{"compound": "orthorhombic Pt4La3Si4", "space_group": "Immm", "method": "DFT-r2SCAN", "absorption of a small sphere in water (400 to 700 nm) [μm²/μm³]": 20, "absorption of a small sphere in water (700 to 1350 nm) [μm²/μm³]": 8.5}
{"compound": "orthorhombic Al4SrSe7", "space_group": "Pmn2_1", "method": "r2SCAN+rVV10 shifted to the HSE06 gap", "onset of direct absorption at 1 per μm [eV]": 3.76, "calculated onset above band gap [eV]": 0.23, "onset of direct absorption at 10 per μm [eV]": 4.22, "direct absorption at 589 nm [per μm]": 0.00, "efficiency of an ideal solar cell 0.5 μm thick by direct absorption [%]": 0.4}
{"compound": "YRu2Ga2B", "space_group": "P4/mmm", "method": "DFT-r2SCAN", "bulk modulus [GPa]": 163}
{"compound": "MgRh3In2", "space_group": "P-3m1", "method": "DFT-r2SCAN", "absorption of a small sphere in water (400 to 700 nm) [μm²/μm³]": 19, "absorption of a small sphere in water (700 to 1350 nm) [μm²/μm³]": 5.9}
{"compound": "tetragonal PtHfLa", "space_group": "P4/nmm", "method": "DFT-r2SCAN", "plasma frequency [eV]": 4.19, "rms Fermi velocity [×10⁵ m/s]": 4.81, "resistivity times mean free path [×10⁻¹⁶ Ω m²]": 14.0, "lowest plasma frequency [eV]": 3.83, "highest plasma frequency [eV]": 4.82, "resistivity times mean free path along best axis [×10⁻¹⁶ Ω m²]": 11.0}
{"compound": "orthorhombic ZnPtCe", "space_group": "Pnma", "method": "DFT-r2SCAN", "nearest neighbours (Pt–Zn) [Å]": 2.68, "nearest neighbours (Ce–Pt) [Å]": 2.95}
{"compound": "C4H10N4O6", "space_group": "P21/c", "method": "r2SCAN+rVV10 shifted to the HSE06 gap", "refractive index at 589 nm (at 31° from c)": 1.46, "refractive index at 589 nm (at 36° from a)": 1.68, "refractive index at 589 nm (along b)": 1.73}
{"compound": "orthorhombic In5Rh6Ti", "space_group": "Cmmm", "method": "DFT-r2SCAN", "volume [Å³ per atom]": 16.1}
{"compound": "orthorhombic InRh2Y6", "space_group": "Immm", "method": "DFT-r2SCAN", "remark": "metallic, and in good metals electrons carry most of the heat", "bulk over shear modulus": 2.23, "longitudinal sound speed [km/s]": 4.18, "transverse sound speed [km/s]": 2.21, "mean sound speed [km/s]": 2.47, "Debye temperature [K]": 248, "minimum lattice thermal conductivity [W/(m K)]": 0.54}
{"compound": "orthorhombic potassium barium phosphate", "space_group": "Pnma", "method": "DFT-r2SCAN", "electrons per atom (filled shells, O 2p)": 5.2, "band centre from the valence band top (filled shells, O 2p) [eV]": -2.10}
{"compound": "orthorhombic PuAc2H8", "space_group": "Immm", "method": "DFT-r2SCAN", "distance to the next valence band of its spin [eV]": 0.03}
{"compound": "tetragonal TaPtCoO6", "space_group": "P4_2nm", "method": "r2SCAN+U", "electrons per atom (filled shells, Co 3d)": 7.1, "band centre from the valence band top (filled shells, Co 3d) [eV]": -2.81, "electrons per atom (filled shells, Pt 5d)": 7.6, "band centre from the valence band top (filled shells, Pt 5d) [eV]": -4.02, "electrons per atom (filled shells, Ta 5d)": 2.3, "band centre from the valence band top (filled shells, Ta 5d) [eV]": -4.85}
{"compound": "tetragonal Ga5IrNi4", "space_group": "P4/mmm", "method": "DFT-r2SCAN", "electrons per atom (filled shells, Ni 3d)": 8.9, "band centre from the Fermi level (filled shells, Ni 3d) [eV]": -2.19, "electrons per atom (filled shells, Ir 5d)": 8.1, "band centre from the Fermi level (filled shells, Ir 5d) [eV]": -3.42, "electrons per atom (filled shells, Ga 4s)": 1.0, "band centre from the Fermi level (filled shells, Ga 4s) [eV]": -8.05}
{"compound": "monoclinic Fe2TlLiCl8", "space_group": "C2/m", "method": "DFT-HSE06", "calculated least direct gap [eV]": 3.29, "calculated band gap with spin-orbit coupling [eV]": 3.22}
{"compound": "tetragonal SnAl4Ga3Ba2", "space_group": "P-4m2", "method": "DFT-r2SCAN", "formation energy [eV per atom]": -0.40}
{"compound": "cubic strontium nickel molybdate", "space_group": "Fm-3m", "method": "GW (G₀W₀@r2SCAN)", "calculated least direct gap [eV]": 2.60, "quasiparticle weight at valence top": 0.64, "quasiparticle weight at conduction bottom": 0.74}
{"compound": "SrIn2As2", "space_group": "P21/m", "method": "r2SCAN+rVV10", "volume [Å³ per atom]": 27.7}
{"compound": "trigonal TcCuCsBr6", "space_group": "P312", "method": "r2SCAN+rVV10", "mean Bader basin volume (Cs) [Å³]": 39.3, "mean Bader basin volume (Cu) [Å³]": 12.5, "mean Bader basin volume (Tc) [Å³]": 14.0, "mean Bader basin volume (Br) [Å³]": 35.1}
{"compound": "monoclinic Pb2LiB5O10", "space_group": "P2_1/m", "method": "DFT-HSE06", "calculated least direct gap [eV]": 5.12, "calculated band gap with spin-orbit coupling [eV]": 4.45, "calculated least direct gap with spin-orbit coupling [eV]": 4.78}
{"compound": "tetragonal IrBa3O7", "space_group": "P4/mbm", "method": "DFT-r2SCAN", "elastic constant (C11) [GPa]": 91.6, "elastic constant (C12) [GPa]": 78.6, "elastic constant (C13) [GPa]": 66.1, "elastic constant (C33) [GPa]": 165, "elastic constant (C44) [GPa]": 52.0, "elastic constant (C66) [GPa]": 41.8}
{"compound": "AgZn7Al4", "space_group": "P-3m1", "method": "DFT-r2SCAN", "shear modulus [GPa]": 36.2, "Young's modulus [GPa]": 95.9, "Poisson ratio": 0.32, "density [g/cm³]": 6.13, "hydrostatic bulk modulus [GPa]": 89.5, "universal anisotropy index": 0.61}
{"compound": "monoclinic SnBiF5", "space_group": "Cm", "method": "DFT-r2SCAN", "elastic constant (C44) [GPa]": 17.0, "elastic constant (C55) [GPa]": 9.1, "elastic constant (C66) [GPa]": 14.4, "elastic constant (C15) [GPa]": 5.2, "elastic constant (C25) [GPa]": 1.3, "elastic constant (C35) [GPa]": 8.9}
{"compound": "trigonal SnPb2Cs3Cl9", "space_group": "P-3m1", "method": "r2SCAN shifted to the HSE06 gap + SOC", "refractive index at long wavelengths": 2.09, "electronic permittivity": 4.37, "refractive index at 589 nm": 2.29, "birefringence at long wavelengths": 0.000, "birefringence at 589 nm": 0.006, "onset of direct absorption at 1 per μm [eV]": 1.27}
{"compound": "tetragonal Zn4Rh3MgSr2", "space_group": "P-4m2", "method": "DFT-r2SCAN", "field gradient Vzz (Sr) [×10²¹ V/m²]": 2.75, "field gradient's asymmetry (Sr)": 0.18, "quadrupole coupling size (Sr) [MHz]": 20.3, "highest NQR line (Sr) [MHz]": 3.37, "field gradient Vzz (Mg) [×10²¹ V/m²]": 1.58, "field gradient's asymmetry (Mg)": 0.00}
{"compound": "rhombohedral UH2Cl2", "space_group": "R-3m", "method": "r2SCAN+rVV10", "nearest neighbours (U–H) [Å]": 2.16, "nearest neighbours (H–Cl) [Å]": 2.48}
{"compound": "trigonal PdLiRbF6", "space_group": "P312", "method": "DFT-HSE06", "calculated least direct gap [eV]": 4.64, "calculated band gap with spin-orbit coupling [eV]": 4.55}
{"compound": "monoclinic MoK2I2Cl4", "space_group": "C2/m", "method": "r2SCAN+U+rVV10", "hole mass (at 23° from [101]) [m_e]": 1.9, "hole mass (along b) [m_e]": 3.2, "hole mass (at 13° from [10−1]) [m_e]": 10}
{"compound": "KCu2VSe4", "space_group": "Ama2", "method": "DFT-HSE06", "calculated band gap [eV]": 1.75}
{"compound": "orthorhombic Ga9Cu2Sr3", "space_group": "Immm", "method": "DFT-r2SCAN", "colour CIELAB (L*)": 82, "colour CIELAB (a*)": 0.00, "colour CIELAB (b*)": -1, "colour CIELAB (C*)": 1}
{"compound": "La3IrPt2Ga3", "space_group": "P-62m", "method": "DFT-r2SCAN", "volume [Å³ per atom]": 21.5}
{"compound": "monoclinic Zn3CuIr", "space_group": "C2/m", "method": "DFT-r2SCAN", "states at Fermi level with spin-orbit coupling [per eV per atom]": 0.22, "cohesive energy with spin-orbit coupling [eV/atom]": 3.10}
{"compound": "monoclinic Ga2Fe2La2C", "space_group": "C2/m", "method": "DFT-r2SCAN", "resistivity times mean free path along worst axis [×10⁻¹⁶ Ω m²]": 316}